DFT results

Crystal	Symmetry	Case	Functional	Remark	Result	lab value
rhombohedral Ti$_{2}$CN (10$\bar{1}$0)	R$\bar{3}$m	3.5 Å film	PET-OMAD-S (machine-learned potential)	-	surface energy 3.0 J m⁻²	-
rhombohedral NbTaLi$_{2}$O$_{6}$ (11$\bar{2}$0)	R$\bar{3}$	7.7 Å film	r2SCAN	-	VBM depth below vacuum 7.2 eV	-
Hf3Ge2	P4/mbm	-	r2SCAN	-	cell length a 7.116 Å; length of lattice vector c 3.702 Å	a = 7.06, c = 3.72 Å (U3Si2 type)
chalcopyrite ZnGeP$_{2}$ (110)	I$\bar{4}$2d	3.9 Å film	HSE06@PBE	-	VBM depth below vacuum 6.2 eV	-
orthorhombic InSc$_{2}$N$_{3}$	Immm	$\mathrm{Al_{Sc}}$, 1 in 10	optB86b-vdW	doubtful: it includes the strain energy of another functional's geometry	energy of substitution 2.1 eV	-
Mg3Zn2O5	R-3m	neutral Zn-on-Mg antisite (site 1 of 2), 40-atom cell	PBEsol	-	average outward displacement of the defect's nearest neighbors 0.025 Å; max. displacement of host atoms 0.027 Å	-
rhombohedral AlInAsSb	R3m	$\mathrm{Va_{In}}$ (q = 0), 28-atom cell	PBE	-	average outward displacement of the defect's nearest neighbors -0.486 Å; max. displacement of host atoms 0.604 Å	-
lithium nitrate	R-3c	neutral Li vacancy (VLi), supercell of 30 atoms	PBE	-	total magnetic moment per cell 1 Bohr magnetons; largest local spin magnetic moment μ$_{spin}$ 0.039 Bohr magnetons	-
rhombohedral NbTa$_{4}$C$_{5}$	R$\bar{3}$m	-	PBEsol	-	formation energy from the elements -0.7 eV/atom	-
tetragonal BSbO$_{4}$ (110)	I4$_{1}$/amd	8.9 Å film	r2SCAN	-	surface energy 1.4 J m⁻²	-
orthorhombic Zr$_{2}$GeSiO$_{8}$	Cmm2	$\mathrm{Va_{Zr}}$ (q = 0) (site 2 of 2), 24-atom cell	PBE	-	largest local spin magnetic moment μ$_{spin}$ 0.469 Bohr magnetons	-
orthorhombic AgNa$_{4}$Cl$_{3}$Br$_{2}$	Immm	-	PBEsol	-	formation energy from the elements -1.5 eV/atom	-
tetragonal Fe$_{3}$C$_{2}$ (110)	I4/mmm	8.0 Å film	PBEsol	-	net magnetic moment μ 0.7 μB per atom	-
trigonal AlTaTiC	P$\bar{3}$m1	$\mathrm{Zn_{Al}}$, 1 in 8	PBEsol	-	energy of substitution 0.7 eV	-
RhCo	C2/m	(001) surface, 15.8 Å film	LDA	-	electronic DOS in a window of about ±0.2 eV centered on the Fermi energy 1.552 states/eV per atom; spin polarization ratio near the Fermi energy -3.15 %; largest local spin magnetic moment μ$_{spin}$ 1.747 Bohr magnetons	-
orthorhombic PbO	-	$\mathrm{Al_{Pb}}$, 1 in 16	rVV10	-	cell length a 5.876 Å; cell length b 5.461 Å; length of lattice vector c 4.881 Å; average distance from the impurity site to the 4 nearest atoms 1.817 Å; relative change in volume per atom -1.995 %	-
monoclinic RhRuO$_{4}$ (001)	P2$_{1}$/c	5.1 Å film	PBE	-	E$_{vac}$ − E$_{F}$ 5.4 eV	-
monoclinic In$_{2}$ScN$_{3}$	Cc	-	PBE	-	conduction-band effective mass 0.27 m_e	-
orthorhombic MoWN$_{2}$	Pmc2$_{1}$	-	PBEsol	-	K$_{0}$ 380 GPa	-
cubic Zn$_{3}$V (111)	Pm$\bar{3}$m	4.3 Å film	LDA (VWN)	doubtful: it includes the strain energy of another functional's geometry	surface energy 1.8 J m⁻²	-
Ca2CuO2Cl2	I4/mmm	(100) surface, 5.7 Å film	PBE	-	E$_{vac}$ − E$_{F}$ 4.6 eV	-
anatase TiO$_{2}$	-	-	r2SCAN	-	K$_{0}$ 199 GPa	bulk modulus 179 GPa (anatase)
InB$_{2}$N$_{3}$	-	$\mathrm{Va_{N}}$ (q = 0) in a sheet, 24-atom cell	HSE06@PBE	doubtful	electron affinity 2.9 eV	-
trigonal Ni$_{2}$Pd (10$\bar{1}$0)	P$\bar{3}$m1	6.9 Å film	PBE	-	net magnetic moment μ 0.6 μB per atom	-